Simulation summary

crystal, symmetry, case, method, result
Rb3As2, "C2/c, monoclinic", "K-on-Rb substitution (10-fold site), 1/18 substitution", r²SCAN, average DOS within approximately ±0.4 eV of the Fermi level 0.845 states/eV per atom
GdCu2O4, "I41/a, tetragonal", "Br-on-O substitution, 1/16 substitution", r²SCAN, average DOS within approximately ±0.4 eV of the Fermi level 0.200 states/eV per atom; near-E_F spin polarization 82.09 %; total magnetization of the cell 33 μB; largest atomic spin magnetic moment 6.770 μB
La16SiSb11Bi4, "I-42m, tetragonal", -, PBEsol, average DOS within approximately ±0.4 eV of the Fermi level 0.379 states/eV per atom
Fe4IrCoSi2, "P-4m2, tetragonal", -, HSE06, average DOS within approximately ±0.4 eV of the Fermi level 0.226 states/eV per atom; near-E_F spin polarization 26.00 %; largest atomic spin magnetic moment 3.172 μB
SrCa6Mg2, "P4/mmm, tetragonal", -, PBEsol, average DOS within approximately ±0.4 eV of the Fermi level 1.125 states/eV per atom
TiS, P63/mmc, -, GFN1-xTB (tight binding), average DOS within approximately ±0.4 eV of the Fermi level 3.248 states/eV per atom
Pd4Ga3Ge, "R3, rhombohedral", "neutral B interstitial defect, calculated in a cell of 32 atoms", r²SCAN, average DOS within approximately ±0.4 eV of the Fermi level 0.281 states/eV per atom
Hf5In3, "P63/mcm, hexagonal", "neutral Hf vacancy defect (8-fold site), calculated in a cell of 32 atoms", PBEsol, average DOS within approximately ±0.4 eV of the Fermi level 0.926 states/eV per atom
Mo6IrCu, "Pm-3, cubic", "Pt-on-Cu substitution, 1/4 substitution", WC, average DOS within approximately ±0.4 eV of the Fermi level 0.999 states/eV per atom
HfSnS2Te2, "P3m1, trigonal", "neutral S vacancy defect (site 1 of 4), calculated in a cell of 36 atoms", optB88-vdW, average DOS within approximately ±0.4 eV of the Fermi level 0.432 states/eV per atom
La3Rh2, R-3, "neutral La vacancy (14-fold site), 30-atom cell", BEEF-vdW, average DOS within approximately ±0.4 eV of the Fermi level 0.773 states/eV per atom
TaNbW2C3, R3m, "Si substituting for C (site 3 of 3), 1 in 12", SOGGA, average DOS within approximately ±0.4 eV of the Fermi level 0.442 states/eV per atom